Simulation summary

According to GFN1-xTB (tight binding), hexagonal Ti6SeO5 (space group P-62m) ((10-10) plane strained biaxially by +2%, remaining dimensions unchanged) has a total energy per atom referenced to zero strain of 9.825 meV atom⁻¹ and a half-trace of the in-plane stress tensor (compression negative) of 6.433 GPa.
At the DFT (PBEsol) level, orthorhombic CdZnSSe (space group Pmm2) (+1.2% (001) biaxial strain) shows a total energy per atom referenced to zero strain of 1.103 meV atom⁻¹ and a half-trace of the in-plane stress tensor (compression negative) of 0.718 GPa.